Calculated properties

At the HSE06 level, K2NiF4-type ZnRb2F4 [I4/mmm, no. 139] (remark: without LO-TO splitting) shows a highest Γ-point phonon frequency of 345 cm⁻¹.

At the optB88-vdW level, Mn2CoB2 [Cmmm] shows a net magnetization of 1.12 μB/atom.